First-principles data

crystal & symmetry & system & theory & remark & result \\
\hline
quartz (SiO$_{2}$) & P3$_{2}$21 & Ge-C pair (Ge$_{\mathrm{Si}}$–C$_{\mathrm{Si}}$), charge +1, C1 symmetry, local vibrational mode: the 2nd highest of 2 & r²SCAN & - & KE(defect C)/KE(mode) 0.68; KE(O)/KE(mode) for O at 1.28 Å from defect C (maximum over 3 such atoms) 0.14; proportion of the vibrational mode's kinetic energy carried by an O neighbour 1.28 Å away from the C of the defect (2nd greatest share of 3 such neighbours) 0.13; fraction of the mode's kinetic energy on an O atom 1.28 Å from the defect's C (3rd largest fraction among 3 such atoms) 0.02; inclination to the c axis of the motion of the carbon atom in the defect 69 ° \\
monoclinic HfO2 & P21/c & vacancy of Hf next to interstitial H, charge -1, at a 3-fold site of O, C1 symmetry, local vibrational mode: the 2nd highest of 3, shared by the defect's O and H & r²SCAN & the structure may be metastable in r2SCAN; the structure changed as it relaxed & KE(defect O)/KE(mode) 0.34; KE(defect H)/KE(mode) 0.32; modal KE fraction (O neighbor, 1.47 Å from defect O) 0.26; fraction of the mode's kinetic energy on one O atom 0.97 Å from the defect H atom 0.06 \\
corundum (Al$_{2}$O$_{3}$) & - & Zn-C pair (Zn$_{\mathrm{Al}}$–C$_{\mathrm{Al}}$), charge +2, C1 symmetry, local vibrational mode: the 3rd highest of 3, mostly of atoms other than the defect's C & r²SCAN & - & fraction of the mode's kinetic energy on one O atom 1.31 Å from the defect C atom 0.34; fraction of the mode's kinetic energy on one O atom 1.30 Å from the defect C atom 0.32; fraction of the mode's kinetic energy on one O atom 1.28 Å from the defect C atom 0.32 \\
4H-SiC & - & H-C pair (H$_{\mathrm{i}}$–C$_{\mathrm{i}}$), 4H polytype, charge -1, C1 symmetry, local vibrational mode: the 3rd highest of 7 found about its light atoms, an asymmetric C-C-Si stretch & r²SCAN & further local modes may be missing & KE(defect C)/KE(mode) 0.56; fractional contribution to the mode kinetic energy from one C neighbor 1.46 Å from the defect's C 0.38; mode KE fraction on one Si (1.73 Å from defect C) 0.03; inclination to the c axis of the motion of the carbon atom in the defect 75 ° \\
zinc-blende SiGe & F-43m & interstitial C, an ordered alloy, charge +1, C2v symmetry, local vibrational mode: the 4th highest of 4, in a phonon gap & r²SCAN & - & KE(defect C)/KE(mode) 0.80; tilt of the defect C atom's oscillation direction away from ⟨110⟩ 0 ° \\
GaN & - & S-Fe pair (S$_{\mathrm{N}}$–Fe$_{\mathrm{Ga}}$), charge +1, C3v symmetry, local vibrational mode: the highest of 2, mainly a stretch of Fe-S, in a phonon gap & r²SCAN & - & KE(defect S)/KE(mode) 0.74; mode KE fraction on one Fe (2.26 Å from defect S) 0.14; higher of the kinetic energy distribution (KED) fractions for the 2 gallium atoms 2.25 Å from the defect's sulfur 0.04; lower of the kinetic energy distribution (KED) fractions for the 2 gallium atoms 2.25 Å from the defect's sulfur 0.02; inclination to the c axis of the motion of the sulfur atom in the defect 7 ° \\
HfSiO4 & I41/amd & P on Si's site next to interstitial H, charge 0, Cs symmetry, local vibrational mode: the 6th highest of 6, in a phonon gap & r²SCAN & - & fraction of the mode's kinetic energy on one O atom 1.63 Å from the defect P atom 0.42; fraction of the mode's kinetic energy on one O atom 1.67 Å from the defect P atom 0.25; KE(defect P)/KE(mode) 0.15; KE(O)/KE(mode) for O at 1.61 Å from defect P (higher ratio of 2 such atoms) 0.03; kinetic energy distribution (KED) fraction for the more weakly contributing of 2 O atoms located 1.61 Å from the defect P 0.03 \\
GaP & - & H-Zn pair (H$_{\mathrm{i}}$–Zn$_{\mathrm{Ga}}$), charge 0, C3v symmetry, local vibrational mode: the highest of 4, mainly a stretch of P-H & r²SCAN & - & KE(defect H)/KE(mode) 0.97; mode KE fraction on one P (1.41 Å from defect H) 0.03; tilt of the defect H atom's oscillation direction away from ⟨111⟩ 0 ° \\
Si & - & N-Sb pair (N$_{\mathrm{i}}$–Sb$_{\mathrm{Si}}$), charge +2, Cs symmetry, local vibrational mode: the highest of 2, mainly a stretch of Si-N & r²SCAN & - & KE(defect N)/KE(mode) 0.73; mode KE fraction on one Si (1.70 Å from defect N) 0.24; mode KE fraction on one Si (1.75 Å from defect N) 0.03; tilt of the defect N atom's oscillation direction away from ⟨100⟩ 16 ° \\
Ge & - & O-S pair (O$_{\mathrm{i}}$–S$_{\mathrm{Ge}}$), at the measured lattice, charge 0, C1 symmetry, local vibrational mode: the 4th highest of 4 & r²SCAN & - & KE(defect S)/KE(mode) 0.40; mode KE fraction on one Ge (1.75 Å from defect O) 0.24; normalised kinetic energy distribution (KED) weight of the Ge atom contributing more to the mode out of 2 nearby 0.08; fractional contribution of a nearby germanium atom to the kinetic energy of the mode (lesser of 2 such contributions) 0.07; mode KE fraction on one Ge (2.32 Å from defect S) 0.07; tilt of the defect S atom's oscillation direction away from ⟨110⟩ 20 ° \\
Si2N2O & Cmc21 & B on Si's site next to interstitial H, charge 0, C1 symmetry, local vibrational mode: the highest of 2, mainly a stretch of O-H & r²SCAN & - & KE(defect H)/KE(mode) 0.94; fraction of the mode's kinetic energy on one O atom 0.96 Å from the defect H atom 0.06 \\
beta-Si$_{3}$N$_{4}$ & P6$_{3}$/m & H-Mg pair (H$_{\mathrm{i}}$–Mg$_{\mathrm{Si}}$), charge 0, Cs symmetry, local vibrational mode: the highest of 3 found about its light atoms, mainly a stretch of N-H & r²SCAN & - & KE(defect H)/KE(mode) 0.94; fraction of the mode's kinetic energy on one N atom 1.03 Å from the defect H atom 0.06; inclination to the c axis of the motion of the hydrogen atom in the defect 90 ° \\
ordered Hf$_{0.5}$Zr$_{0.5}$O$_{2}$ & Pc & H-vacancy pair (H$_{\mathrm{i}}$–Vac$_{\mathrm{O}}$), polar orthorhombic phase, Hf and Zr in alternate (001) planes, charge -1, at a 4-fold site of O, C1 symmetry, local vibrational mode: the 2nd highest of 2 & r²SCAN & - & KE(defect H)/KE(mode) 0.96 \\
MgO & - & Ti-B pair (Ti$_{\mathrm{Mg}}$–B$_{\mathrm{Mg}}$), charge +2, C1 but nearly Cs symmetry, local vibrational mode: the 4th highest of 4 & r²SCAN & - & KE(defect B)/KE(mode) 0.57; KE(O)/KE(mode) for O at 1.41 Å from defect B (maximum over 3 such atoms) 0.08; proportion of the vibrational mode's kinetic energy carried by an O neighbour 1.41 Å away from the B of the defect (2nd greatest share of 3 such neighbours) 0.08; fraction of the mode's kinetic energy on an O atom 1.41 Å from the defect's B (3rd largest fraction among 3 such atoms) 0.08; tilt of the defect B atom's oscillation direction away from ⟨111⟩ 0 ° \\
zinc-blende GaAs & F-43m & P on Ga's site, charge +1, Td symmetry, local vibrational mode: the only one, 3-fold degenerate & r²SCAN & the cell may be too small; may lie within the host's longitudinal optical band & KE(defect P)/KE(mode) 0.65; fraction of the mode's kinetic energy on one As atom 2.45 Å from the defect P atom 0.04; KE(As)/KE(mode) for As at 2.46 Å from defect P (maximum over 3 such atoms) 0.04; proportion of the vibrational mode's kinetic energy carried by an As neighbour 2.46 Å away from the P of the defect (2nd greatest share of 3 such neighbours) 0.04; fraction of the mode's kinetic energy on an As atom 2.46 Å from the defect's P (3rd largest fraction among 3 such atoms) 0.04 \\
bixbyite In$_{2}$O$_{3}$ & - & O-Hf pair (O$_{\mathrm{i}}$–Hf$_{\mathrm{In}}$), charge +1, C1 symmetry, local vibrational mode: the highest of 2, mainly a stretch of O-O & r²SCAN & - & modal KE fraction (O neighbor, 1.48 Å from defect O) 0.50; KE(defect O)/KE(mode) 0.49; tilt of the defect O atom's oscillation direction away from ⟨110⟩ 15 ° \\
monoclinic Ga$_{2}$O$_{3}$ & - & Zr-C pair (Zr$_{\mathrm{Ga}}$–C$_{\mathrm{O}}$), charge -1, at a 6-fold site of Ga and a 4-fold site of O, C1 symmetry, local vibrational mode: the only one, mainly a stretch of Ga-C & r²SCAN & - & KE(defect C)/KE(mode) 0.89; mode KE fraction on one Ga (1.86 Å from defect C) 0.04 \\
monoclinic ZrO$_{2}$ & - & interstitial C atom (C$_{\mathrm{i}}$), charge +4, C1 symmetry, local vibrational mode: the 2nd highest of 4 & r²SCAN & the structure may be metastable in r2SCAN & KE(defect C)/KE(mode) 0.71; fraction of the mode's kinetic energy on one O atom 1.29 Å from the defect C atom 0.17; KE(O)/KE(mode) for O at 1.28 Å from defect C (higher ratio of 2 such atoms) 0.07; kinetic energy distribution (KED) fraction for the more weakly contributing of 2 O atoms located 1.28 Å from the defect C 0.04 \\